Calculated properties

an isolated pair of neutral Zr and Hg atoms, lowest electronic state found, relative to the separate atoms | scalar-relativistic ωB97M-V (remark: not checked against measurements) | interaction potential at an internuclear distance of 0.35 Å: 10758.9 eV | interaction potential at an internuclear distance of 0.4 Å: 7409.3 eV | interaction potential at an internuclear distance of 0.45 Å: 5185.0 eV | interaction potential at an internuclear distance of 0.5 Å: 3690.0 eV | interaction potential at an internuclear distance of 0.6 Å: 2014.7 eV | interaction potential at an internuclear distance of 0.7 Å: 1179.3 eV
selenium–lanthanum neutral-atom pair in isolation, lowest-energy state found, with respect to the isolated atoms | scalar-relativistic Hartree-Fock (remark: not checked against measurements) | interaction potential at an internuclear distance of 0.3 Å: 11116.8 eV | interaction potential at an internuclear distance of 0.35 Å: 7560.0 eV | interaction potential at an internuclear distance of 0.4 Å: 5185.6 eV | interaction potential at an internuclear distance of 0.45 Å: 3666.7 eV | interaction potential at an internuclear distance of 0.5 Å: 2685.4 eV | interaction potential at an internuclear distance of 0.6 Å: 1546.7 eV
fluorine–gallium neutral-atom pair in isolation, lowest-energy state found, with respect to the isolated atoms | scalar-relativistic MP2 (remark: not checked against measurements) | interaction potential at an internuclear distance of 0.15 Å: 9414.3 eV | interaction potential at an internuclear distance of 0.2 Å: 5362.7 eV | interaction potential at an internuclear distance of 0.25 Å: 3398.1 eV | interaction potential at an internuclear distance of 0.3 Å: 2281.3 eV | interaction potential at an internuclear distance of 0.35 Å: 1535.0 eV | interaction potential at an internuclear distance of 0.4 Å: 1057.9 eV
titanium–arsenic neutral-atom pair in isolation, lowest-energy state found, with respect to the isolated atoms | scalar-relativistic Hartree-Fock (remark: not checked against measurements) | interaction potential at an internuclear distance of 0.6 Å: 691.6 eV | interaction potential at an internuclear distance of 0.7 Å: 420.3 eV | interaction potential at an internuclear distance of 0.8 Å: 270.2 eV | interaction potential at an internuclear distance of 0.9 Å: 176.7 eV | interaction potential at an internuclear distance of 1 Å: 114.5 eV | interaction potential at an internuclear distance of 1.1 Å: 74.61 eV
homonuclear pair of neutral xenon atoms in isolation, lowest-energy state found, with respect to the isolated atoms | scalar-relativistic MP2 (remark: the same calculation in r2SCAN missed its lab check on noble gases' repulsion below 80 eV) | interaction potential at an internuclear distance of 0.8 Å: 832.2 eV | interaction potential at an internuclear distance of 0.9 Å: 542.3 eV | interaction potential at an internuclear distance of 1 Å: 360.9 eV | interaction potential at an internuclear distance of 1.1 Å: 248.3 eV | interaction potential at an internuclear distance of 1.2 Å: 175.8 eV | interaction potential at an internuclear distance of 1.3 Å: 127.3 eV
niobium–hafnium neutral-atom pair in isolation, lowest-energy state found, with respect to the isolated atoms | scalar-relativistic ωB97M-V (remark: not checked against measurements) | interaction potential at an internuclear distance of 0.35 Å: 9915.5 eV | interaction potential at an internuclear distance of 0.4 Å: 6794.8 eV | interaction potential at an internuclear distance of 0.45 Å: 4770.5 eV | interaction potential at an internuclear distance of 0.5 Å: 3365.8 eV | interaction potential at an internuclear distance of 0.6 Å: 1756.0 eV | interaction potential at an internuclear distance of 0.7 Å: 993.4 eV
copper–xenon neutral-atom pair in isolation, lowest-energy state found, with respect to the isolated atoms | scalar-relativistic Hartree-Fock (remark: not checked against measurements) | interaction potential at an internuclear distance of 0.7 Å: 740.5 eV | interaction potential at an internuclear distance of 0.8 Å: 449.6 eV | interaction potential at an internuclear distance of 0.9 Å: 273.3 eV | interaction potential at an internuclear distance of 1 Å: 168.2 eV | interaction potential at an internuclear distance of 1.1 Å: 105.9 eV | interaction potential at an internuclear distance of 1.2 Å: 68.36 eV
beryllium–tantalum neutral-atom pair in isolation, lowest-energy state found, with respect to the isolated atoms | scalar-relativistic CCSD(T) (remark: not checked against measurements) | interaction potential at an internuclear distance of 0.15 Å: 8659.9 eV | interaction potential at an internuclear distance of 0.2 Å: 4772.3 eV | interaction potential at an internuclear distance of 0.25 Å: 2890.0 eV | interaction potential at an internuclear distance of 0.3 Å: 1882.3 eV | interaction potential at an internuclear distance of 0.35 Å: 1282.5 eV | interaction potential at an internuclear distance of 0.4 Å: 896.9 eV